Calculated properties

[DFT (PBEsol)] monoclinic AsSb3Sc6Se2 (C2/m), (0 1 0) surface, 5.9 Å thick film: specific surface energy = 1.08 J m⁻²
[SevenNet-0 (machine-learned potential)] zinc-blende aluminium arsenide (F-43m), (1 1 0) surface, 10.0 Å thick film: specific surface energy = 0.59 J m⁻²
[rVV10] NbMo3S4Se4 (Cm), sheet, 1 layer: energy of cleavage = 0.48 J m⁻²
[r2SCAN meta-GGA] monoclinic Al3Ga3In2P8 (Pm), neutral Ga_In (site 1 of 2), 32-atom simulation cell, with respect to the elemental phases: formation energy = -0.33 eV
[HISS] rhombohedral potassium hexafluoroiridate(V) (KIrF6) (R-3m), (11-20) surface, 11.4 Å thick film (remark: doubtful: it includes the strain energy of another functional's geometry): specific surface energy = 0.06 J m⁻²
[HSE06 hybrid DFT] NaCdAs (F-43m), (110) surface, 18.4 Å film (remark: doubtful: it includes the strain energy of another functional's geometry): specific surface energy = 0.36 J m⁻²
[r2SCAN meta-GGA] La2AuGe (P21/m), neutral La-on-Au antisite, 32-atom cell: electronic density of states near the Fermi level (within about 0.4 eV) = 0.839 states/eV per atom
[rev-vdW-DF2] TaO2I (Cmcm), sheet, 2 layers: valence band maximum below the vacuum level = 5.69 eV
[r2SCAN meta-GGA] tetragonal Mo5Nb2Ti (I4/mmm), Cr_Mo (next to 2 Mo, 4 Nb and 2 Ti), doped with 5% chromium: lattice parameter a = 6.354 Å, c-axis length = 6.350 Å, ⟨dNN⟩ (dopant site, 8-fold coordination) = 2.725 Å, change in cell volume per atom = -0.737 %
[HISS] CuCd2InSe4 (Cm), (010) surface, 6.3 Å film: valence band maximum below the vacuum level = 5.79 eV
[OFR2] V2Ru2Ga (Cmcm), (110) surface, 11.9 Å film: electronic density of states near the Fermi level (within about 0.2 eV) = 0.702 states/eV per atom
[r2SCAN meta-GGA] monoclinic C6Ca3Mg (Pm): B0 = 71 GPa